Calculated properties

[PBEsol] Fe8CoNi3 (C2/m) (remark: doubtful: the cell and its end members may not have kept one structure): alloy formation enthalpy from the I4/mmm parent compounds Fe2Co and Fe2Ni = 4.286 meV/atom